Bi₆Sn₃CeLa₂ (space group C2/m)
functional: PBEsol+SOC
remark: doubtful: it includes the strain energy of another functional's geometry
LaSnBi₂–CeSnBi₂ mixing energy (P4/mmm endmembers as reference): -1.853 meV/atom